First-principles data

At the ωB97X-D3(BJ) level, gaseous APTES (name: (3-aminopropyl)triethoxysilane) shows a net Hirshfeld charge on the NH2 fragment of -0.06 e, a least positive CH2 fragment charge (Hirshfeld) of -0.08 e, a highest Hirshfeld charge on any CH2 group of 0.10 e, a Hirshfeld charge q(Si) of 0.50 e, a charge on each oxygen atom by Hirshfeld partitioning of -0.26 e and a Hirshfeld group charge of each CH3 of 0.02 e.
At the ωB97X-D3(BJ) level, gaseous 4-MeC6H4NH2 (name: 4-methylaniline) shows a net Hirshfeld charge on the NH2 fragment of 0.04 e, a lowest partial atomic charge (Hirshfeld) of any carbon not bound to hydrogen of -0.03 e, a maximum Hirshfeld charge on a single C atom with no attached H of 0.03 e, a least positive CH fragment charge (Hirshfeld) of -0.03 e, a highest Hirshfeld charge on any CH group of 0.00 e and a net Hirshfeld charge on the CH3 fragment of 0.03 e.
At the ωB97X-D3(BJ) level, gaseous 4-FC6H4NH2 (name: 4-fluoroaniline) shows a net Hirshfeld charge on the NH2 fragment of 0.04 e, a lowest partial atomic charge (Hirshfeld) of any carbon not bound to hydrogen of 0.03 e, a maximum Hirshfeld charge on a single C atom with no attached H of 0.05 e, a least positive CH fragment charge (Hirshfeld) of -0.01 e, a highest Hirshfeld charge on any CH group of 0.00 e and a Hirshfeld charge q(F) of -0.10 e.